monoclinic hafnia, In on the Hf site complexed with La on the Hf site (In_Hf–La_Hf), charge -1, spin 1/2, about C1 symmetry, nucleus: Hf with 7 O at 2.01 to 2.34 Å, 2.17 Å from the atom with the most spin
functional: DFT-HSE06
remark: this charge is never the stable one
Voronoi spin population of the atom: -0.016 electrons
s-orbital spin population in the atom's PAW sphere: -0.001 electrons
N_p↑ − N_p↓ in the atom's PAW sphere: -0.001 electrons
integrated d spin density inside the atomic PAW sphere: -0.017 electrons